Simulation summary

Calculations on a Rh substitutional on Cu in stannite Cu2ZnSnSe4 (25% Rh substitution) with r2SCAN yield a lattice constant a of 5.740 Å, a lattice constant c of 11.41 Å, a mean distance from the doped site to its 4 nearest neighbours of 2.471 Å and a change in volume per atom of 1.699 %.
Calculations on Ti5AlSn2 [I4/mcm] with r2SCAN yield a density of states within about 0.4 eV of the Fermi level of 1.036 states/eV per atom.